compound & space group & system & theory & result \\
\hline
hexagonal Y$_{5}$Zn$_{3}$ & P6$_{3}$/mcm & - & PBEsol & ρ 5.405 g/cc; average nearest-neighbor distance 3.021 Å; a 8.594 Å; c-axis length 6.154 Å; mean first-shell distance at the Y site 3.041 Å \\
YCo2P2 & P4/nmm & on the lattice of YRh2P2 & OFR2 & electronic density of states near the Fermi level (within about 0.2 eV) 0.548 states/eV per atom; spin polarisation near the Fermi level -1.35 %; largest atomic spin magnetic moment 0.827 μ_B \\
tetragonal Al$_{4}$InRu$_{5}$ & P4/mmm & - & r2SCAN+rVV10 & computed band gap 0.00 eV \\
tetragonal BaBiFSe$_{2}$ & P4/nmm & +1% strain applied along the [110] axis & GW (G0W0@r2SCAN) & computed band gap 1.13 eV \\